First-principles data

ωB97M(2)//PBE0-D3(BJ) gives the gas-phase reaction SnF4 + NH3 → SnF3(NH2) + HF (remark: not checked against measurements) a molar enthalpy of reaction, Δ_rH_m, at 298 K of 22.5 kJ/mol.

ωB97M-V//PBE0-D3(BJ) predicts that the gas-phase reaction AlMe2(NHEt) → AlHMe2 + HN=CHMe (remark: not checked against measurements) has a molar enthalpy of reaction, Δ_rH_m, at 298 K of 184.0 kJ/mol, a Gibbs free energy of reaction at 298 K and 1 bar of 136 kJ/mol, a Gibbs free energy of reaction at 500 K and 1 bar of 102 kJ/mol and a Gibbs free energy of reaction at 700 K and 1 bar of 68 kJ/mol.

RPBE//PBE0-D3(BJ) gives the gas-phase reaction CHCF → CHC + F (remark: not checked against measurements) a 298 K enthalpy of reaction of 542.6 kJ/mol.

ωB97M-V//PBE0-D3(BJ) predicts that the gas-phase reaction CH3CH(CH3)OH → CH3CHOH + CH3 (remark: not checked against measurements) has a 298 K enthalpy of reaction of 361.1 kJ/mol.

RPBE//PBE0-D3(BJ) predicts that the gas-phase reaction PtCl2 → PtCl + Cl (remark: not checked against measurements; spin-orbit coupling is treated only roughly) has a 298 K enthalpy of reaction of 340.9 kJ/mol.

optB88-vdW//PBE0-D3(BJ) predicts that the gas-phase reaction Si3H8 → SiH3SiSiH3 + H2 (remark: not checked against measurements) has a 298 K enthalpy of reaction of 214.3 kJ/mol.

r²SCAN-D4//PBE0-D3(BJ) predicts that the gas-phase reaction SbH2Br → SbH + HBr (remark: not checked against measurements) has a molar enthalpy of reaction, Δ_rH_m, at 298 K of 161.6 kJ/mol.

r²SCAN-D4//PBE0-D3(BJ) gives the gas-phase reaction Ti(NEt2)4 + H2S → Ti(NEt2)3(SH) + HNEt2 (remark: not checked against measurements) a molar enthalpy of reaction, Δ_rH_m, at 298 K of -53.2 kJ/mol.